Computed values

| crystal | space group | method | remark | result |
|---|---|---|---|---|
| TbNiSb(110) deposited on Mg$_2$Si(110) | - | r2SCAN+rVV10 with HSE06 band edges | 4f levels left out | barrier height for holes going from TbNiSb to Mg$_2$Si 0.290 eV; barrier height for electrons going from Mg$_2$Si to TbNiSb 0.199 eV |
| AlInAs$_2$(100) [zincblende (110)]/ScNiSb(110) | - | r2SCAN+rVV10 | - | work of separation 2.06 J/m2; shortest interfacial contact distance 2.45 angstrom; interface dipole Δ 0.309 eV |
| Re(0001)/single-layer GaS | - | r2SCAN+rVV10 | - | unrelaxed interfacial cleavage energy 1.10 J/m2; interfacial separation d$_{int}$ 2.36 angstrom; contact work function 5.09 eV; E$_{vac}$(with sheet) − E$_{vac}$(without sheet) -0.797 eV |
| BaZnAsF | P4/nmm | HSE06 hybrid DFT | - | calculated VBM–CBM gap 1.01 eV |